Simulation summary

Compound & Space group & System & Method & Remark & Result \\
\hline
(101) face of alpha-cristobalite SiO2 with 2.4 O-bound trimethylsilyl groups and 2.4 OH groups per square nanometre & - & O atom (in a molecule with no bond to the surface; bonded to P; accepting an H bond from O) of intact adsorbed BuPO3H2, areal coverage of 0.61 per square nanometer & r2SCAN on r2SCAN+rVV10 geometries & one of several forms of this termination & ground-state Bader charge of O -1.49 e; Bader atomic charge q(O) in the core-hole final state, hole charge counted -0.83 e; core-hole-induced increase in the adsorbate's Bader electron count (overestimates CT) 0.11 \\
hydroxylated (-111) surface of monoclinic HfO2 (2.3 terminal OH/nm², 2.3 bridging OH/nm², 2.3 H2O/nm²) & - & surface O atom (bonded to 3 Hf, and to Zr of the adsorbate; 1.4 Å below the adsorbate-free surface's top heavy atom) beside the adsorbed product of the step O-H* + Zr(NMe2)4 → O-Zr(NMe2)3* + HNMe2, areal coverage of 0.76 per square nanometer & r2SCAN on r2SCAN+rVV10 geometries & the product may have lower forms & ground-state Bader charge of O -1.37 e; Bader atomic charge q(O) in the core-hole final state, hole charge counted -0.83 e \\
hexagonal La2O3 & - & Cr at the La position (Cr(La)), q = +3 & r2SCAN & - & mean Bader charge per atom for 2 O atoms lying 1.6 Å from the defect center -0.94 e; Bader charge of one O atom 1.7 Å from the defect center (lower value of the 2 types at that distance) -1.06 e; Bader charge on a single O atom at 1.7 Å from the defect centre, the higher of 2 distinct values there -0.94 e; mean Bader charge per atom for 2 La atoms lying 3.5 Å from the defect center 2.08 e; q_Bader(O) for one atom 3.5 Å from the defect center -1.38 e; mean Bader charge per atom for 2 O atoms lying 3.6 Å from the defect center -1.38 e \\
m-ZrO2 & - & Si at the Zr position neighboring Sc at the Zr position (Si(Zr)–Sc(Zr)), q = -1 & r2SCAN & - & Bader charge on a single O atom at 2.9 Å from the defect centre, the higher of 2 distinct values there -1.36 e; q_Bader(O) for one atom 3.0 Å from the defect center -1.35 e; q_Bader(O) for one atom 3.2 Å from the defect center -1.30 e; q_Bader(Zr) for one atom 3.2 Å from the defect center 2.65 e; q_Bader(O) for one atom 3.6 Å from the defect center -1.36 e; q_Bader(Zr) for one atom 3.8 Å from the defect center 2.64 e \\
alpha-Al2O3 & R-3c & Si at the Al position neighboring C at the O position (Si(Al)–C(O)), q = -3 & r2SCAN & - & mean Bader charge per atom for 2 O atoms lying 2.1 Å from the defect center -1.71 e; q_Bader(Al) for one atom 2.4 Å from the defect center 2.47 e; q_Bader(Al) for one atom 2.5 Å from the defect center 2.46 e; mean Bader charge per atom for 2 O atoms lying 2.6 Å from the defect center -1.65 e; q_Bader(Al) for one atom 2.7 Å from the defect center 2.47 e; mean Bader charge per atom for 2 O atoms lying 2.9 Å from the defect center -1.69 e \\